1. Mo2S3Se (Pm): rVV10 (remark: without LO-TO splitting) highest Γ-point phonon frequency 427 1/cm